Calculations on monoclinic LaYRu2Si4 in No. 6 with r2SCAN yield an elastic constant (C44) of 70.5 GPa, an elastic constant (C55) of 60.1 GPa, an elastic constant (C66) of 77.6 GPa, an elastic constant (C15) of -12.7 GPa, an elastic constant (C25) of 21.2 GPa and an elastic constant (C35) of -19.2 GPa.
Calculations on hexagonal Hf3Ni4Si2 in No. 189 with r2SCAN yield an elastic constant (C11) of 266 GPa, an elastic constant (C12) of 104 GPa, an elastic constant (C13) of 166 GPa, an elastic constant (C33) of 223 GPa and an elastic constant (C44) of 119 GPa.
Calculations on FeB-type LaCu with r2SCAN yield an elastic constant (C11) of 71.5 GPa, an elastic constant (C12) of 33.9 GPa, an elastic constant (C13) of 55.1 GPa, an elastic constant (C22) of 83.7 GPa, an elastic constant (C23) of 32.7 GPa and an elastic constant (C33) of 79.9 GPa.
Calculations on hexagonal ScMg2Zn6 in No. 191 with r2SCAN yield an elastic constant (C11) of 151 GPa, an elastic constant (C12) of 51.1 GPa, an elastic constant (C13) of 43.4 GPa, an elastic constant (C33) of 90.0 GPa and an elastic constant (C44) of 28.7 GPa.
With r2SCAN, we obtain for RhGeF6 in P-1 an elastic constant (C45) of 1.9 GPa, an elastic constant (C46) of 13.6 GPa and an elastic constant (C56) of 25.4 GPa.
Calculations on orthorhombic CsSmZnTe3 in No. 63 with r²SCAN+rVV10 yield an elastic constant (C11) of 52.8 GPa, an elastic constant (C12) of 13.5 GPa, an elastic constant (C13) of 8.6 GPa, an elastic constant (C22) of 26.7 GPa, an elastic constant (C23) of 10.4 GPa and an elastic constant (C33) of 66.6 GPa.
Calculations on monoclinic Sr8Ir2In in No. 12 with r2SCAN (remark: elastically unstable) yield an elastic constant (C46) of -2.8 GPa.
With r2SCAN, we obtain for triclinic Ba2Sr13 in No. 2 an elastic constant (C44) of 11.6 GPa, an elastic constant (C55) of 9.2 GPa, an elastic constant (C66) of 8.7 GPa, an elastic constant (C14) of 1.3 GPa, an elastic constant (C15) of 3.3 GPa and an elastic constant (C16) of -4.6 GPa.
With r²SCAN+U, we obtain for triclinic TiV5(PO4)6 in No. 1 an elastic constant (C11) of 216 GPa, an elastic constant (C12) of 117 GPa, an elastic constant (C13) of 112 GPa, an elastic constant (C22) of 224 GPa, an elastic constant (C23) of 119 GPa and an elastic constant (C33) of 236 GPa.
With r²SCAN+rVV10, we obtain for monoclinic Y4AsTeSe2 in No. 10 an elastic constant (C46) of 26.4 GPa.
Calculations on monoclinic C9H18ClN in No. 4 with r²SCAN+rVV10 yield an elastic constant (C11) of 26.4 GPa, an elastic constant (C12) of 9.0 GPa, an elastic constant (C13) of 6.2 GPa, an elastic constant (C22) of 19.9 GPa, an elastic constant (C23) of 10.6 GPa and an elastic constant (C33) of 23.3 GPa.
Calculations on monoclinic GaAsO3 in No. 8 with r2SCAN (remark: elastically unstable) yield an elastic constant (C11) of 108 GPa, an elastic constant (C12) of 35.9 GPa, an elastic constant (C13) of 101 GPa, an elastic constant (C22) of 232 GPa, an elastic constant (C23) of 125 GPa and an elastic constant (C33) of 144 GPa.